Computed values

| Crystal | System | Method | Remark | Result |
|---|---|---|---|---|
| amorphous SiO$_{2}$ surface bearing 4.1 OH groups per nm² | reaction O-[C4H12NSi]* + CoCp2 → O-Co(C5H5)* + [C4H12NSi]C5H5 (CoCp2 = bis(cyclopentadienyl)cobalt) at a full inhibitor layer of bis(dimethylamino)dimethylsilane (bound by SiMe2(NMe2)2 + H* → SiC4H12N* + C2H7N; 2.1 per nm²), less one molecule per cell,, 1.45 nm² periodic slab model | optB88-vdW//r2SCAN+rVV10 | not checked against measurements; from a constrained structure, not a true saddle; one patch of a glass that a learned potential made; the reference layer relaxed to a lower form; the slab has a lower form | apparent barrier (transition state vs. separated reactants) 2.37 eV; reaction barrier from the adsorbed state 3.31 eV |
| bare Ru(0001) | reaction Ru(tmm)(CO)3 → Ru(tmm)(CO)2* + CO* (Ru(tmm)(CO)3 = tricarbonyl(trimethylenemethane)ruthenium) at a full inhibitor layer of methanethiol (bound by MeSH → CH3S* + ½ H2; 6.3 per nm²), 1.57 nm² cell | optB88-vdW//r2SCAN+rVV10 | not checked against measurements; from a constrained structure, not a true saddle; the inhibitors move aside, over an unknown barrier; the top may be a constrained point on the way into the layer | apparent barrier (transition state vs. separated reactants) 1.64 eV; shift of the transition-state energy by the inhibitor, inhibited less uninhibited surface, each at its best site 4.79 eV |
| bare W(110) surface | reaction HfCp(OMe)3 → C8H13HfO3* + H* (by C-H scission; HfCp(OMe)3 = (cyclopentadienyl)trimethoxohafnium) at a full inhibitor layer of bis(dimethylamino)dimethylsilane (bound by SiMe2(NMe2)2 → SiC4H12N* + C2H6N*; 1.3 per nm²), 1.48 nm² periodic slab model | optB88-vdW//r2SCAN+rVV10 | not checked against measurements | apparent barrier (transition state vs. separated reactants) 0.73 eV; reaction barrier from the adsorbed state 1.52 eV; shift of the transition-state energy by the inhibitor, inhibited less uninhibited surface, each at its best site 3.17 eV; adsorbed-product state energy with respect to the isolated reactants 0.00 eV |
| amorphous Al$_{2}$O$_{3}$ surface bearing 7.2 OH groups per nm² | reaction O-H* + MoO2Br2 → O-MoOBr2(OH)*, 1.11 nm² periodic slab model | r2SCAN+rVV10 | this method missed its lab check on barriers; one patch of a glass that a learned potential made; the slab has a lower form | apparent barrier (transition state vs. separated reactants) -0.71 eV |
| amorphous HfO2 with 6.7 OH per nm² | reaction O-H* + HfCp2Me2 → O-Hf(C5H5)2Me* + CH4 (HfCp2Me2 = bis(cyclopentadienyl)dimethylhafnium) at a full inhibitor layer of aniline (bound by aniline + OH* → C6H6N* + H2O; 4.2 per nm²), 1.19 nm² cell | rev-vdW-DF2//r2SCAN+rVV10 | not checked against measurements; from a constrained structure, not a true saddle; one patch of a glass that a learned potential made | apparent barrier (transition state vs. separated reactants) 5.49 eV; reaction barrier from the adsorbed state 6.07 eV; shift of the transition-state energy by the inhibitor, inhibited less uninhibited surface, each at its best site 5.76 eV |
| non-crystalline Si$_{3}$N$_{4}$ with 4.3 surface NH$_{2}$ and 4.3 surface NH per square nanometer | reaction MoOF4 → MoOF3* + F* (opening one of the surface's Si-N bonds), 1.16 nm² periodic slab model | HSE06-D3(BJ)//r2SCAN+rVV10 | r2SCAN+rVV10 missed its lab check on barriers; its edge-sharing tetrahedra may be unusually reactive; one patch of a glass that a learned potential made; the slab has a lower form | apparent barrier (transition state vs. separated reactants) -0.83 eV |